Simulation summary

Q: What does r2SCAN give for MgAl2 (I41/amd) (r2SCAN structure)?
A: The specific Sharvin conductance, (001) plane is 0.912 ×10¹⁵ S/m², the specific Sharvin conductance, (100) plane is 1.00 ×10¹⁵ S/m², the specific Sharvin conductance, (110) plane is 1.04 ×10¹⁵ S/m², the specific Sharvin conductance, (101) plane is 0.997 ×10¹⁵ S/m² and the specific Sharvin conductance, (111) plane is 1.03 ×10¹⁵ S/m².

Task: estimate the r2SCAN+rVV10 result for the planar-constrained layered hexagonal phase of Al0.67Sc0.33N with 8.33% of the cations replaced by Ca and 8.33% of the anions by O (zero external stress, random alloy modelled by one Al28Sc16Ca4N44O4 SQS).
Answer: N effective coordination number 4.4, mean bond distance of N to its bonded neighbours 2.026 angstrom, O effective coordination number 3.7 and mean bond distance of O to its bonded neighbours 2.055 angstrom

Q: What does DD-PBE0 give for a V_O+2H complex in a-InZnO (In:Zn = 1:2) (mean across sites) (remark: a learned potential made the glass; not checked against measurements; a larger cell would probably lower r2SCAN's barrier at some sites)?
A: The H2 formation barrier from two metal-bound H (lowest single hop, charge state 0) is 1.28 eV and the lowest single-hop energy barrier to rearrangement of two cation-bound H into one cation-bound H and an OH group at net charge 0 is 1.15 eV.

Task: estimate the B2GP-PLYP-D3(BJ)//ωB97X-D3(BJ) result for the gas-phase dissociative ionization e⁻ + SiH2(NHtBu)2 → SiH2(NHtBu)⁺ + NHtBu + 2 e⁻ (remark: not checked against measurements).
Answer: thermodynamic threshold (T = 0 K) 10.39 eV

Q: What does r2SCAN-D4/SMD//B3LYP-D4 give for the aqueous cleavage of the Si-O bond of Si(OH)2-O in the ring Si(OH)2O(SiH2O) (a cluster model of strained SiO2) by F⁻ (explicit solvation by 3 further H2O, 1 mol dm⁻³ etchant, by an associative mechanism) (remark: this method missed its lab check; the change with temperature is unreliable)?
A: The log10 of the reaction rate per bond in 1/s from the Eyring equation at 80 °C with 1 M etchant is 8.8.

Task: estimate the a mean-field microkinetic model on rev-vdW-DF2 (worse than guessing on published processes) result for thermal ALD of RhSi on silicon-terminated RhSi(011) (MnP structure type, b < a < c) with RhF6 as the precursor followed by the co-reactants SiH4 and then H2 (doses: 10 Pa for 2 s then 100 Pa for 10 s then 100 Pa for 10 s, with 5 s purges) (remark: this model missed its lab check; some by-products' volatility is assumed; saturation is unsure, as dense layers rebuild the surface; self-limited growth; the amount may depend on the film's assumed reach).
Answer: net Rh growth per cycle at 200 °C 10 atoms/nm², net Si growth per cycle at 200 °C 14 atoms/nm², net Rh growth per cycle at 300 °C 12 atoms/nm², net Si growth per cycle at 300 °C 15 atoms/nm², net Rh growth per cycle at 400 °C 11 atoms/nm² and net Si growth per cycle at 400 °C 15 atoms/nm²

Task: estimate the r2SCAN ΔSCF on r2SCAN+rVV10 geometries result for a C atom (bonded to O and 2 C, and to O of the surface) of intact adsorbed hexafluoroacetylacetone (enol) on surface-hydroxylated m-HfO2(-111) (2.3 OH_t and 2.3 OH_br per nm²) (adsorbate coverage of 0.76 per nm²) (remark: not checked against measurements; at best metastable, as a reacted form is lower; a bond of the surface opens).
Answer: C 1s core-level shift vs. gas-phase hexafluoroacetylacetone (reference C bonded to O and 2 C, 1.31, 1.36 and 1.52 Å from its non-H neighbours) -0.21 eV, initial-state part of the C 1s shift (relative to C bonded to O and 2 C in gaseous Hhfac, 1.31, 1.36 and 1.52 Å from its heavy neighbours) 0.76 eV and final-state (screening) part of the C 1s shift (relative to C bonded to O and 2 C in gaseous Hhfac, 1.31, 1.36 and 1.52 Å from its heavy neighbours) -0.97 eV

Task: estimate the B3LYP-D4/C-PCM result for the first intermediate in the aqueous cleavage of the Si-N bond of Si(NHSiH3)(OSiH3)(OH)-NHSiH3 (a cluster model of silicon oxynitride) by acid hydrolysis with H3O⁺ (3 further explicit waters, etchant at 1 mol/L, associative path; at this point: adduct).
Answer: length of the Si–N bond to the leaving group 1.976 angstrom

Task: estimate the HSE06 on r2SCAN geometries result for an In atom (bonded to 5 O; to 6 O without the defect; 2.42 Å from the defect) at an O vacancy (charge +2; the missing O was bonded to 2 In and 1 Zn; nearest metals In at 2.1 Å, In at 2.4 Å, Zn at 2.7 Å, Ga at 3.1 Å and Zn at 3.4 Å) in a-InGaZnO (In:Ga:Zn = 2:1:2) (remark: such values missed their lab check, which had only other elements; a learned potential made the glass).
Answer: ¹¹⁵In NQCC (C_Q) -270 MHz

Q: What does rev-vdW-DF2//PBE0-D3(BJ) give for the gas-phase reaction cyclo[C(CH(CH3)2)CH2CH2C(CH3)CHCH] → cyclo[C(C(CH3)2)CH2CHC(CH3)CHCH] + H2 (remark: not checked against measurements)?
A: The heat of reaction, ΔH, at 298 K is 85.2 kJ/mol.

Task: estimate the RPBE//r2SCAN+rVV10 result for the etch step (*O)2Si(OH)2 + H2O(g) + NH3(g) → (*O)Si(OH)3 + *OH + NH3(g) (H2O breaking the Si-O back bond, with NH3 as the proton's relay) on (0001) face of alpha-quartz SiO2 bearing 9.7 geminal silanols per square nanometer (simulation cell of 1.44 nm²) (remark: not checked against measurements).
Answer: total adsorption energy of the two co-adsorbed reactants (negative for exothermic adsorption) -0.52 eV, ΣE(isolated products) − ΣE(isolated reactants) 1.03 eV, ΔE on going from isolated reactants to isolated products at the preferred site among those tested 0.52 eV and adsorbed product complex energy with respect to the isolated reactants 1.15 eV

Q: What does PBEsol give for the band of the Zr-F stretch of F bonded to two Zr (mixed with the antisymmetric Zr-F stretch of F bonded to three Zr; skeletal bend at Zr bonded to five F and three O; 6 modes per cell) on fluorinated monoclinic ZrO2(-111), with 18.0 F per nm² (in-plane cell area of 1.3 nm²) (remark: such values missed their lab check in r2SCAN+rVV10; less sure, as it couples to atoms that were held)?
A: The intensity-weighted mean harmonic frequency is 527 cm^-1.